With MS-PBEl, we obtain for a CsRhSe2(11-20) slab (R3m, no. 160) (3.9 Å thick) (remark: doubtful: it includes the strain energy of another functional's geometry) a surface energy of 0.25 J/m².